Simulation summary

At the HISS level, Cd2 Pb1 Se2 Te2 Zn1 in Cm, #8 shows a V/N of 31.0 Å^3/atom.

According to SevenNet-0 (machine-learned potential), As1 Ba1 Sn1 in P21/m, #11 has a G_VRH of 8.64 GPa, a Hill-averaged Young's modulus of 23.88 GPa, a Poisson's ratio from the Hill-averaged bulk and shear moduli of 0.381, an isotropic aggregate V_P of 2.825 km/s, a polycrystalline shear wave velocity of 1.237 km/s and an elastic-constant Debye temperature T_D of 130.4 K.

At the revTPSS level, Cu4 La1 Pd1 in F-43m, #216 shows a N(E) within ~0.2 eV of E_F of 0.547 states/eV per atom.

According to HISS, Mg3 O5 Sr2 in Immm, #71 (uniaxially strained by -0.8% along [001]) has a calculated minimum direct band gap of 4.233 eV, an E_strained − E_unstrained of 0.545 meV atom⁻¹ and a longitudinal stress in uniaxial tension (+) or compression (−) of -1.726 GPa.

According to rVV10, At1 F3 in Cmcm, #63 (remark: without LO-TO splitting) has a highest-frequency Γ mode without LO–TO splitting of 495 cm^-1.

According to DFT-PBEsol, Be4TeSe3 in Amm2 (remark: without LO-TO splitting) has a highest-frequency Γ mode without LO–TO splitting of 568 cm^-1.

According to vdW-DF2, C1 Hg1 N2 in R-3m, #166 has a lowest zone-center optical phonon frequency (negative if imaginary) of 127.1 cm^-1.

At the SevenNet-0+D3(BJ) (machine-learned potential) level, In3Ga3SSe5 in Cm (+0.5% biaxial strain in the (001) plane) shows a V/N of 27.0 Å^3/atom.

According to DFT (r2SCAN), Cu1 Ti2 in P21/m, #11 has a V/N of 15.1 Å^3/atom.

At the WC level, Cd1 Mg1 S1 Se2 Zn1 in Cc, #9 (remark: doubtful: it includes the strain energy of another functional's geometry) shows a ΔE_f of -0.86 eV/atom.

According to hybrid DFT (HSE06), As1 Ca1 Ge1 Ru2 in I4mm, #107 ((100) plane strained biaxially by +0.5%) has a N(E) within ~0.2 eV of E_F of 0.380 states/eV per atom, an E_strained − E_unstrained of 0.627 meV atom⁻¹ and an average in-plane stress (tensile positive) of 1.138 GPa.

At the LAK level, BiSBr in P-1 shows a calculated band-gap energy of 2.04 eV. Experiment gives BiSBr (SbSI type, Pnma) a band gap of 1.88 eV.

At the MS2 level, B1 Ni1 Rh2 Sc1 in P4/mmm, #123 shows a N(E) within ~0.2 eV of E_F of 0.067 states/eV per atom.

According to DFT (r2SCAN), zinc-blende GaSb in F-43m has a V/N of 28.8 Å^3/atom.

According to hybrid DFT (HSE06), In6Al2Sb5As3 in Cm has a calculated minimum direct band gap of 0.525 eV and a hole conductivity effective mass (directional harmonic mean) of 0.097 m0.

According to DFT-PBEsol, Fr1 Sc1 Te2 in P63/mmc, #194 (remark: without LO-TO splitting) has a highest-frequency Γ mode without LO–TO splitting of 239 cm^-1.

At the PBEsol+SOC level, Co1 O12 Sc6 in R-3, #148 shows a net spin moment of 0.16 Bohr magnetons per atom.

According to DFT-PBEsol, Ni3 Si2 Y1 in Cmmm, #65 has a ΔE_f of -0.76 eV/atom.

At the HSE03 level, Cd2 S1 Se2 Sn1 in P3m1, #156 shows a V/N of 30.5 Å^3/atom.

According to DFT (LDA), ordered Ga0.4Al0.6As in I-4m2, #119 has a V/N of 22.3 Å^3/atom.

According to hybrid DFT (HSE06), Ag1 Hg2 In1 Se4 in I-42m, #121 ((001) plane strained biaxially by -3%) has a calculated band-gap energy of 0.36 eV.

At the hybrid DFT (HSE06) level, Br3 Cs1 Sn1 in I4/mcm, #140 shows a lowest zone-center optical phonon frequency (negative if imaginary) of -54.11 cm^-1.

At the HSEsol+SOC level, In2 Te1 in P-3m1, #164 shows a N(E) within ~0.2 eV of E_F of 0.312 states/eV per atom.

According to DFT (r2SCAN), MgCdSi2Sb3P in P1 (remark: doubtful) has an ε_s of 13.8.